[DFT-PBEsol] Ir5 Ni1 Si6 (C2/m): average Ir-site bond length (first coordination sphere) = 2.836 Å